Simulation summary

rev-vdW-DF2 run on Mo(110) with adsorbed SiH2F2 (remark: some starts fell apart, so it may be short-lived) finished: adsorption-induced change in zero-point energy = -0.05 eV, net Bader charge of the adsorbate = -0.76 e, work function change upon adsorption at one adsorbate per 1.12 nm² = 0.35 eV, highest harmonic vibrational frequency of the adsorbate = 1576 cm^-1